Formula	Symmetry	Functional	Remark	Bulk modulus B0 [GPa]
NaNbOH3	P-1, triclinic	SevenNet-l3i5 (machine-learned potential)	doubtful: it relaxed to a cell whose proportions differ from the given one's by over 8%	31